crystal, symmetry, system, functional, remark, surface energy [J/m2]
SnMg₂SiAs₄, I4̄, "(100)-oriented surface, d_slab = 15.0 Å", PBEsol, -, 0.77
BeZnSe2, Pmc21, "(010) surface, 13.2 Å film", LDA, doubtful: it includes the strain energy of another functional's geometry, 0.54